Computed values

AM05 gives the (11-20) facet of CdAs2O6 (space group P-31m) (7.3 Å film) (remark: doubtful: it includes the strain energy of another functional's geometry) a surface energy of 1.09 J/m². PET-OMat-S (machine-learned potential) predicts that the (010) surface of Ta3CN2 (space group Ama2) (9.0 Å film) has a surface energy of 3.00 J/m². PBEsol predicts that the (001) facet of MoGe (space group P2_13) (7.4 Å film) has a surface energy of 1.99 J/m². PBEsol predicts that the (110) facet of Ti2HfN3 (space group I4/mmm) (4.3 Å film) has a surface energy of 1.60 J/m². PET-MAD-S 1.6 (machine-learned potential) gives the (11-20) facet of rhombohedral GeTe (16.6 Å film) a surface energy of 0.34 J/m². PBEsol+D3(BJ) gives the (110) facet of SrCO3 (space group Pnma) (8.4 Å film) a surface energy of 0.96 J/m². r2SCAN+rVV10 gives the (010) facet of Mo2NbTi (space group Imm2) (4.4 Å film) (remark: doubtful: it includes the strain energy of another functional's geometry) a surface energy of 2.81 J/m². PET-OMat-S (machine-learned potential) gives the (100) facet of CoTh2N3 (space group Immm) (3.5 Å film) a surface energy of 1.15 J/m². rigid-ion Morse (force field) predicts that the (010) facet of ZnMgO2 (space group Pmc2_1) (17.0 Å film) has a surface energy of 1.23 J/m². EAM (force field) gives the (11-20) facet of FePd (space group R-3m) (6.8 Å film) a surface energy of 1.82 J/m². PBE gives the (111) facet of gamma′-GaNi3 (6.2 Å film) a surface energy of 1.59 J/m². r2SCAN gives the (100) facet of Si3C2Ge (space group Imm2) (6.5 Å film) (remark: doubtful: it includes the strain energy of another functional's geometry) a surface energy of 1.55 J/m². LDA predicts that the (100) surface of rutile VO2 (space group P42/mnm) (9.1 Å film) (remark: doubtful: it includes the strain energy of another functional's geometry) has a surface energy of 1.07 J/m². SevenNet-l3i5 (machine-learned potential) predicts that the (001) facet of bromargyrite (AgBr) (5.8 Å film) has a surface energy of 0.09 J/m². PBEsol gives the (100) facet of T′-CuLa2O4 (space group I4/mmm) (5.9 Å film) a surface energy of 1.10 J/m². PET-MAD-S 1.6 (machine-learned potential) gives the (11-20) facet of AlScYN3 (space group P3m1) (4.8 Å film) a surface energy of 2.61 J/m².